First-principles data

[DFT-r2SCAN] AlB2-type NbB2 (P6/mmm), +1% uniaxial strain along [1-100]: volume = 9.3 Å³ per atom
[DFT-r2SCAN] ordered Ta0.5Nb0.5O2 (P2_1/c), +3% axial strain along [100] at fixed cross-section: calculated band gap = 0.00 eV
[DFT-r2SCAN] ordered Sc0.8In0.2N (C2/m), (001) in-plane biaxial strain of +2%: electron effective mass = 0.45 electron masses
[rVV10] ordered InCl0.5I0.5 (Amm2), (001) in-plane biaxial strain of +2.4%: calculated smallest direct gap = 1.300 eV